Simulation summary

Formula, System, Functional, Remark, Result
alpha-cristobalite SiO2 (101) surface carrying 4.9 × 10¹⁴ single silanols/cm², "band of the antisymmetric C-H stretch of CH3 bonded to N (the lower in wavenumber of 2 such; 5 modes per cell) at the reacting site before the step O-Hf(C5H5)(NMe2)2* → O-HfH(C5H5)(NMe2)* + MeN=CH2 (earlier: HfCp(NMe2)3 binds at O-H and loses NMe2 as HNMe2), cell area 1.6 nm²", PBEsol, "not checked against measurements; rough, from few k-points", in-plane infrared intensity Ix + Iy per cell 130 km/mol
adsorbate-free Si(001)-(2x1), "band of the Si-Si stretch of SiH3 bonded to Si (one mode per cell) at the reacting site after the step Si2H6(g) → Si2H5* + H* (at the two atoms of one dimer (bare Si and bare C)), cell area 2.4 nm²", PBEsol, not checked against measurements; the product may have lower forms, IR intensity per cell from the dynamic dipole normal to the surface 2.7 km/mol